DFT results

the aqueous cleavage of the Si-N bond of Si(NH2)3-N(SiH3)2 (a cluster model of silicon nitride) by HF with H3PO4, 3 further explicit waters, etchant at 1 mol/L, its parts already together, associative path | ωB97M-V/SMD//B3LYP-D4 (remark: this method missed its lab check; no saddle was found, so a constrained structure stands in for it) | electronic energy of the fifth transition state relative to the separated reactants (Si-O forms) -134.5 kJ/mol